Simulation summary

r²SCAN+rVV10 with HSE06 band edges run on stibnite (Sb2S3), Co interstitial defect (remark: a lower state may be missing; less sure for a partly filled d or f shell; a charge may not be stable; an unsure finite-size correction) finished: transition level above valence band (-3/-5) = 1.55 eV, transition level below conduction band (-3/-5) = 0.28 eV